Calculated properties

HISS gives V_O–2H complex near the interface of a-HfO2 on a-In3GaZn2O8 (0.5 Å into the amorphous In3GaZn2O8 from interface 1) (remark: one site in one model; the passivant doesn't stay bonded at the defect; a nearby site is lower; a lower state of another sort isn't counted; includes a wider rearrangement of the stack; the same calculation in HSE06 missed its lab check) a (+4/+2) charge transition level above the VBM of amorphous In3GaZn2O8 of 2.02 eV.